Simulation summary

Calculations on Mg2AgAu in P4/mmm with PET-MAD-S 1.6 (machine-learned potential) (remark: doubtful: the cell and its end members may not have kept one structure) yield an energy of mixing from MgAu and MgAg in the Pm-3m structure of -20.60 meV/atom.